Computed values

When La$_{3}$Cu$_{4}$Al$_{4}$ [I-43m] is calculated with SevenNet-l3i5 (machine-learned potential), the bulk modulus B$_{0}$ is 71 GPa.